Simulation summary

At the r2SCAN meta-GGA level, Fe2 Hf1 Si2 (I4/mmm, #139) shows a σ_abs/V for a small spherical nanoparticle in water at λ = 400–700 nm of 16 μm²/μm³ and a σ_abs/V for a small spherical nanoparticle in water at λ = 700–1350 nm of 4.7 μm²/μm³.
According to r2SCAN meta-GGA, Np1 O10 Pa4 (R-3m, #166) has an on-site magnetic moment m_Np of 3.34 μB.
According to r2SCAN meta-GGA, Ag1 Au1 Ga2 Sc4 (R-3m, #166) has a bulk resistivity times mean free path along the axis where the product is largest of 17.1 ×10⁻¹⁶ Ω m².
At the HSE06 hybrid DFT level, KAg3F6 (Cmmm) shows a theoretical spin-resolved band gap (one channel) of 1.73 eV.
According to r²SCAN+rVV10, C₇H₈N₂O₃ (Pnma, #62) has a mean Bader effective charge Q_B of C of 0.27 e, a mean Bader effective charge Q_B of H of 0.18 e, a mean Bader effective charge Q_B of O of -0.76 e and a mean Bader effective charge Q_B of N of -0.53 e.
According to HSE06 hybrid DFT, K3Ce2USe6 (C2/m) has a theoretical minimum direct band gap of 1.24 eV.
According to r²SCAN+rVV10, Bi1 Cs1 Mg1 Te3 (P2₁/m, #11) has a Bader volume averaged over Cs sites of 40.2 Å^3, a Bader volume averaged over Bi sites of 26.9 Å^3, a Bader volume averaged over Mg sites of 7.3 Å^3 and a Bader volume averaged over Te sites of 51.5 Å^3.
At the r²SCAN+rVV10 level, RbNaPaBr6 (P-31c) shows an abs(m_spin) on Pa (SOC) of 0.90 μB and a net spin moment with SOC of 0.94 μB per formula unit.
At the r2SCAN meta-GGA level, Ni5 Rh6 W1 (C2/m, #12) shows a Bader volume averaged over W sites of 12.8 Å^3, a Bader volume averaged over Ni sites of 10.6 Å^3 and a Bader volume averaged over Rh sites of 14.6 Å^3.
According to r²SCAN+rVV10, Ga2 S1 Se1 Te1 (Cc, #9) has an elastic modulus c11 of 54.4 GPa, an elastic modulus c12 of 15.0 GPa, an elastic modulus c13 of 24.9 GPa, an elastic modulus c22 of 41.4 GPa, an elastic modulus c23 of 33.5 GPa and an elastic modulus c33 of 105 GPa.
According to r2SCAN meta-GGA, Gd1 O16 P4 Y3 (Cm, #8) has an energy above the convex hull of 1 meV/atom, an atomization energy per atom of 6.43 eV/atom and a density ρ of 4.60 g cm⁻³.
According to r²SCAN shifted to the HSE06 gap, Mg2PN3 (Cmc21) has a long-wavelength index of refraction of 1.96, an ε_∞ of 3.83, an index of refraction at 589 nm of 1.99, an optical birefringence (λ → ∞) of 0.014, a birefringence Δn at 589 nm of 0.016 and a constringence of 44.
According to r2SCAN meta-GGA, Al6 Ca1 Pt1 (P4/mmm, #123) has a shortest Al–Al bond length of 2.55 Å, a nearest-neighbour Pt–Al distance of 2.55 Å and a nearest-neighbour Ca–Al distance of 3.26 Å.
At the HSE06 hybrid DFT level, Fe1 Ir1 O8 Pb2 (Cmmm, #65) shows a theoretical minimum direct band gap of 1.44 eV.
At the r2SCAN meta-GGA level, Cu1 Ir3 Rh12 (P4/mmm, #123) shows a 4d-projected electron count per Rh site in the occupied bands of 8.2, a centre of gravity of the occupied Rh 4d states with respect to the Fermi energy of -3.15 eV, a 5d-projected electron count per Ir site in the occupied bands of 7.8, a centre of gravity of the occupied Ir 5d states with respect to the Fermi energy of -3.63 eV, a 3d-projected electron count per Cu site in the occupied bands of 9.7 and a centre of gravity of the occupied Cu 3d states with respect to the Fermi energy of -2.70 eV.
According to r²SCAN+rVV10 shifted to the HSE06 gap, MgZrCl6 (P-31c) has a refractive index perpendicular to the c axis at 589 nm of 1.90 and a refractive index n in the crystallographic c direction at λ = 589 nm of 1.87.
At the r2SCAN meta-GGA level, Ca3 Si4 Zn4 (Immm, #71) shows a spectral reflectance R(λ) at 450 nm of 50 %, a spectral reflectance R(λ) at 550 nm of 44 %, a spectral reflectance R(λ) at 633 nm of 42 % and a spectral reflectance R(λ) at 650 nm of 41 %.
At the r2SCAN meta-GGA level, Hf3Ga (Cmcm) shows a 5d-projected electron count per Hf site in the occupied bands of 3.0, a centre of gravity of the occupied Hf 5d states with respect to the Fermi energy of -1.55 eV, a 4s-projected electron count per Ga site in the occupied bands of 1.1, a centre of gravity of the occupied Ga 4s states with respect to the Fermi energy of -6.73 eV, a 4p-projected electron count per Ga site in the occupied bands of 2.5 and a centre of gravity of the occupied Ga 4p states with respect to the Fermi energy of -2.47 eV.
At the r2SCAN meta-GGA level, Sb1 Ti2 V1 (Ama2, #40) shows a mean atomic volume of 16.9 Å^3/atom.
At the r²SCAN + SOC level, Cl6 Ir1 Rb1 Sr1 (P312, #149) shows a spin-orbit split-off energy of 0.60 eV, a spin-splitting energy ΔE (VB) of 5 meV and a spin-orbit-induced spin splitting in the conduction band of 4 meV.
At the r2SCAN meta-GGA level, In2 Mg4 Sr3 (C2/m, #12) shows a ΔH_f of -0.26 eV/atom.
According to r2SCAN meta-GGA, Y3Co4Ga2 (C2/m) has a bulk modulus B_0 of 92 GPa.
According to r2SCAN meta-GGA, AgBiS2 (C2/c) has a mean Bader effective charge Q_B of Ag of 0.45 e, a mean Bader effective charge Q_B of Bi of 1.27 e and a mean Bader effective charge Q_B of S of -0.86 e.
According to r2SCAN meta-GGA, Cu1 Hf3 Pd2 (P4/mmm, #123) has a plasma frequency of 4.53 eV, a v_F,rms of 3.96 ×10⁵ m/s, an interconnect figure of merit ρλ of 10.5 ×10⁻¹⁶ Ω m², a minimum plasma frequency of 3.77 eV, a highest plasma frequency ω_p in any direction of 4.86 eV and a ρλ along the most favorable axis of 9.27 ×10⁻¹⁶ Ω m².